Compound  Symmetry  Theory  Birefringence magnitude  Real part of the refractive index
SnGe7Te8  R3m  r²SCAN, of the electrons alone, at long wavelengths  0.631  6.036
Ca2ScNbSi2O10  P-1  PBE0, of the electrons alone, at long wavelengths  0.106  1.841
Li3LaTi2Nb2O12  Pn-3  HSE06, of the electrons alone, at long wavelengths  0.000  2.294
Al1 Mg2 Na2 O12 P3  C2, monoclinic  r²SCAN, of the electrons alone, at long wavelengths  0.005  1.470
O5 Sr2 W1  Pnma, orthorhombic  r²SCANh, of the electrons alone, at long wavelengths  0.066  1.980
ZrO(SeO3)  P212121  r²SCAN, of the electrons alone, at long wavelengths  0.044  1.906
BaTi2O5  C2  r²SCAN, of the electrons alone, at long wavelengths  0.064  2.210
Mg2 S3 Zn1  Cmc21, orthorhombic  r²SCAN, of the electrons alone, at long wavelengths  0.026  2.055